DFT results

crystal; space group; case; method; remark; result
rock-salt MgO co-substituted on the Mg site by 1 Nb and 3 Li in 16 formula units; -; lowest arrangement found, stress-free, space group Fmm2, pseudocubic axes a ≤ b ≤ c; LDA; not checked against measurements; "a 4.147 Å; cell parameter along the b axis 4.186 Å; c lattice parameter 4.186 Å; V_cell/Z 18.17 Å3; max(abs(α − 90°), abs(β − 90°), abs(γ − 90°)) 0.1 °"
solid InF3; R-3c; etch reaction InF3(s) + 2 NMe3(g) → InF3(NMe3)2(g); r²SCAN+rVV10; -; overall reaction energy, normalised to the number of atoms removed 0.43 eV
a-Na2Si2O5; -; reaction Si-O + HF → Si-F + H-O of one molecule with one Si-O bond, one site chosen for a low-lying TS, bond length 1.57 Å, attacked Si neighbors: 4 O, leaving O neighbors: 1 Si + 3 Na, angles to the bond: 99°, 101°, 116°; r²SCAN+rVV10; "this method missed its lab check on reaction energies; a learned potential made the glass; other bonds change too; the search is unsure in glasses with a metal; the molecule falls apart with no barrier; the attacked bond doesn't fully break"; "reaction free energy ΔG (T = 25 °C, p = 1 bar for each gas) -0.51 eV; reaction free energy ΔG (T = 400 °C, p = 1 bar for each gas) 0.08 eV; reaction free energy ΔG (T = 900 °C, p = 1 bar for each gas) 0.84 eV"
elementary reaction ZrCl4(ads) + AlH2(ads) → AlH2Cl(ads) + ZrCl3(ads) on the Al-terminated (110) surface of ZrAl3 (D0_23); -; -; RPBE//rev-vdW-DF2; -; barrier height from the separately adsorbed reactants 0.48 eV
bimolecular gas-phase exchange NbF5 + GeH4 → NbHF4 + GeH3F; -; -; transition-state theory with Eckart tunneling on r²SCAN-D4//ωB97X-D3(BJ); not checked against measurements; "log10 k at 100 °C (high-pressure limit, k in cm³ molecule⁻¹ s⁻¹) -27.5; log10 k at 200 °C (high-pressure limit, k in cm³ molecule⁻¹ s⁻¹) -24.3; log10 k at 300 °C (high-pressure limit, k in cm³ molecule⁻¹ s⁻¹) -22.3; log10 k at 400 °C (high-pressure limit, k in cm³ molecule⁻¹ s⁻¹) -20.8"
ZrC; #225; K on the Zr site, chemical potentials bounded by the elemental phases or spontaneous vacancy formation, competing compounds not considered; r²SCAN; not checked against measurements; "K impurity formation energy in the Zr-rich limit, referenced to bulk K 8.72 eV; K impurity formation energy in the C-rich limit, referenced to bulk K 7.58 eV"
β-Ga2O3; C2/m; Cd on Ga's site, charge 0, spin 1/2, on the Ga site with 6 O at a mean 2.00 Å, about C1 symmetry, nucleus: Cd with 6 O at 2.11 to 2.26 Å, part of the defect, 2.17 Å from the atom with the most spin; r²SCAN on HSE06 geometries; -; atomic spin population (Voronoi partitioning) 0.108 electrons
an adlayer of CHC on Al/Cu-terminated η2-CuAl(001) (axes b < c < a); -; 1.23 nm² cell; r²SCAN+rVV10//rev-vdW-DF2; "not checked against measurements; the surface itself rearranges; at best metastable in rev-vdW-DF2; may be far too high, as forms that rebuild the surface were set aside"; average formation energy per adsorbate at a coverage of 12.2 nm⁻², relative to gas-phase CH4 and H2 4.50 eV
HfO2; Pca21; Si on Hf's site, net spin 1 μB at charge +1 and 0 μB at charge 0; HSE06; -; "(+/0) charge transition level above the VBM 0.98 eV; (+/0) charge transition level below the CBM 5.11 eV"
cubic Y2O3; Ia-3; Ni on Y's site, on the Y site with 6 O neighbours at a mean 2.28 Å, net spin 1 μB at charge -2 and 0 μB at charge -3, in a metastable form at charge -3; r²SCAN; "it has rearranged away from the named sites; a lower electronic state was found; such barriers missed their lab check, and real ones can be far lower"; "classical electron capture barrier at charge -2 from the configuration coordinate diagram 0.34 eV; Marcus barrier height for electron trapping at the defect with charge -2 0.27 eV"
amorphous phase of In-Ga-Zn-O with 1:3:6 cation stoichiometry; -; "O atom (bonded to 2 Ga and 2 Zn; to 2 Ga and 1 Zn without the defect; 3.19 Å from the defect) at interstitial H (charge +1; as a hydroxyl; nearest metals Ga at 2.4 Å, Ga at 2.5 Å, Zn at 2.6 Å, Zn at 2.7 Å and Ga at 2.9 Å)"; HSE06 on r²SCAN geometries; "such values missed their lab check; a learned potential made the glass"; ¹⁷O quadrupole coupling constant (C_Q) -3.36 MHz
amorphous In-Ga-O with In:Ga = 1:5; -; "O atom (neighbours Ga at 1.82 Å (which has 3 O), Ga at 1.88 Å (4 O), Ga at 2.00 Å (5 O); 1.69 Å from the defect) at an O vacancy holding one H (charge 0; as H on metal; the missing O was bonded to 3 Ga; nearest metals Ga at 1.9 Å, Ga at 1.9 Å, Ga at 2.5 Å, Ga at 3.3 Å and Ga at 3.5 Å)"; HSE06 on r²SCAN geometries; "a learned potential made the glass; this form is never the stable one in HSE06"; "local s spin magnetization inside the PAW sphere 0.008 electrons; p-orbital spin population in the atom's PAW sphere 0.075 electrons"
Mo3Al8; #12; N at an interstitial site, β = 101°; r²SCAN; not checked against measurements; defect formation energy relative to the lowest-energy N site at the Al-rich limit where a native defect becomes spontaneous 0.30 eV
amorphous In-Ga-O with In:Ga = 3:1; -; "O atom (bonded to 2 In and 1 Ga; 3.16 Å from the defect) at interstitial H (charge -1; as H on metal; nearest metals In at 1.8 Å, In at 2.1 Å, In at 2.3 Å, In at 2.8 Å and In at 3.5 Å)"; HSE06 on r²SCAN geometries; "such values missed their lab check; a learned potential made the glass; usually not the lowest form at this charge"; ¹⁷O quadrupole coupling constant (C_Q) 5.99 MHz
Ta2N; #164; randomly distributed substitutional Ru on Ta sites, 5% of Ta sites, equivalent to 3.0 per 100 total lattice sites; PBEsol; -; "crystallographic density D_x 15.5 g/cm³; relative volume difference from the pristine crystal with the same number of sites (uncertain by 0.5 percentage points or more) -0.4 %"
Pd adatom at a close-packed Pt(100) step; -; -; transition-state theory on RPBE with r²SCAN+rVV10's prefactor; the same calculation in r2SCAN+rVV10 missed its lab check on barriers; "step-edge diffusion hop rate per path along the lower side of the step at 25 °C 83000 s⁻¹; step-edge diffusion hop rate per path along the lower side of the step at 100 °C 2.9e+06 s⁻¹; step-edge diffusion hop rate per path along the lower side of the step at 250 °C 1.7e+08 s⁻¹; step-edge diffusion hop rate per path along the lower side of the step at 400 °C 1.6e+09 s⁻¹"
an O vacancy near the interface of amorphous HfO2 on amorphous Al2O3; -; 0.9 Å into the amorphous HfO2 from interface 1; TASK; "one site in one model; a metastable level in HSE06; a nearby site is lower; a lower state of another sort isn't counted; the same calculation in HSE06 missed its lab check"; +1/0 trap level above the valence band edge of amorphous HfO2 2.75 eV
amorphous In-Ga-O with In:Ga = 1:2; -; "Ga atom (bonded to 5 O; 3.76 Å from the defect) at an O vacancy with one H 3.6 Å away (charge -1; as H on metal; the missing O was bonded to 1 In and 2 Ga; the metals nearest to the vacant site are In at 1.5 Å, Ga at 1.7 Å, In at 2.5 Å, Ga at 3.0 Å and Ga at 3.3 Å)"; HSE06 on r²SCAN geometries; "such values missed their lab check; a learned potential made the glass; metals trap two of the electrons, and in HSE06 such forms are almost never as stable as charge +1; the sign means little, as η is near 1"; C_Q (e²qQ/h) of ⁷¹Ga -12.5 MHz
amorphous In-Ga-O with In:Ga = 2:1; -; "O atom (neighbours Ga at 1.97 Å (which has 4 O), Ga at 2.10 Å (5 O), In at 2.12 Å (6 O), In at 2.23 Å (7 O); 1.89 Å from the defect) at an O vacancy (charge +2; the missing O was bonded to 2 In and 1 Ga; nearest metals Ga at 2.0 Å, In at 2.3 Å, In at 2.5 Å, Ga at 2.7 Å and In at 3.0 Å)"; r²SCAN with half a core hole; "such values missed their lab check; a learned potential made the glass"; "change in oxygen K-edge X-ray absorption onset energy from that of the same atom without the defect 0.64 eV; O K-edge XANES centroid shift (same atom, with defect minus without) -0.83 eV"
tellurium-doped P6₃mc InN with 1.39% substitution on the nitrogen sublattice (4.5×10²⁰ dopant atoms/cm³); -; neutral dopants on a regular lattice, r2SCAN cell of the dopant-free crystal, SOC off; LAK on r²SCAN geometries; not checked against measurements; "energy shift of the top of the valence band on doping, with the cores of the host atoms lined up -0.005 eV; spectral weight P_Km(k) of the valence band edge state 97 %; fraction of the valence band edge state on tellurium 1.3 %; E_C(doped) − E_C(undoped) with the host cores aligned 0.002 eV; remaining spectral weight at the bottom of the conduction band 98 %; percentage contribution of tellurium to the conduction band minimum (CBM) 0.5 %"
α-cristobalite SiO2(101) with 4.9 single silanols per nm²; -; "band of the Si-O stretch of OH bonded to Si (mixed with the bend of OH bonded to Si; motion of the slab's own bonds; the higher in wavenumber of 2 such; 2 modes per cell) at the reacting site after the step O-H* + SiMe3(OMe) → O-SiMe2(OMe)* + CH4, 1.6 nm² cell"; rev-vdW-DF2; "such values missed their lab check in r2SCAN+rVV10; the product may have lower forms"; intensity-weighted mean harmonic frequency 959 cm-1
amorphous Si2N2O terminated with 1.7 NH2, 3.4 OH and 3.4 NH per nm²; -; "Cl atom (bonded to Al; accepting an H bond from N; one of 3 alike) of intact adsorbed AlCl3, coverage 0.85 × 10¹⁴ cm⁻²"; PBEsol ΔSCF on r²SCAN+rVV10 geometries; "not checked against measurements; one small patch, and a learned potential made the glass; the surface is metastable, as it has a lower form; a bond of the surface opens"; Cl 2p3/2 binding energy minus that of Cl bonded to Al in gaseous AlCl3 -3.15 eV
β-Si3N4(0001) slab capped with 6.0 NH2/nm² and 6.0 NH/nm²; -; "etch step (*N)TiF3 + HCl(g) → *NH + TiClF3(g) (HCl breaking the last Ti-N back bond; once the site has reacted with 2 HF; Ti in place of the reacting Si atom; the site also has a dative bond to *NH; the site also has a dative bond to *NH2), 1.50 nm² supercell"; HSE06-D3(BJ)//r²SCAN+rVV10; "r2SCAN+rVV10 missed its lab check on barriers; a higher saddle may lie on the way; a lower path may exist; the reference surface relaxed to a lower form"; "ΔE‡ measured from the separated reactants 3.06 eV; backward activation energy E_a,b (adsorbed products as reference) 3.21 eV"
Si on C's site near the interface of nitrided SiO2 on the polar faces of 4H-SiC; -; 5.8 Å into the 4H-SiC from interface 2, the C face, (000-1), of 4H-SiC against nitrided SiO2, at a site bonded to 4 Si; TASK; "one site in one model; the same calculation in HSE06 missed its lab check"; U_eff (q = +1) 0.51 eV